{"compound": "Mn3Cu2IrSi6", "space_group": "C2/m", "method": "DFT (r2SCAN)", "density [g/cm^3]": 7.884, "mean nearest-neighbour (NN) spacing [angstrom]": 2.434, "cell length a [angstrom]": 8.063, "lattice constant b [angstrom]": 5.659, "c-axis length [angstrom]": 6.283, "β angle of the conventional unit cell [deg]": 106.4}